{"formula": "Zn2STe", "sg": "R3m", "xc": "MACE-MPA-0 (machine-learned potential)", "bulk modulus [GPa]": 49}
{"formula": "face-centered cubic Pt", "xc": "SCAN", "bulk modulus [GPa]": 295, "experiment": "bulk modulus = 278.3 GPa (fcc)"}
{"formula": "NaCuAs", "sg": "P63/mmc", "xc": "SevenNet-l3i5 (machine-learned potential)", "bulk modulus [GPa]": 42}
{"formula": "stannite Ag2ZnSnTe4", "xc": "MACE-MPA-0 (machine-learned potential)", "bulk modulus [GPa]": 36}